r2SCAN gives a Cd atom occupying a Lu lattice site (Cd$_\text{Lu}$) in pyrochlore lutetium stannate (1 in 8) a substitution energy of 8.40 eV.

r2SCAN+D3(BJ) predicts that a N atom occupying an O lattice site (N$_\text{O}$) in RaPdO$_2$ in No. 63 (1 in 16) (remark: doubtful: it includes the strain energy of another functional's geometry) has a substitution energy of 3.49 eV.